Calculated properties

Calculations on N trapped at a vacancy in Os (P63/mmc) (vacancies in equilibrium, under 1 bar each of NH3 and H2, if no compound forms) with RPBE on rescaled r2SCAN geometries (remark: not checked against measurements) yield a log10 of the nitrogen solubility (atoms per host atom) at 100 °C of -66.3, a log10 of the nitrogen solubility (atoms per host atom) at 400 °C of -36.0 and a log10 of the nitrogen solubility (atoms per host atom) at 800 °C of -21.8.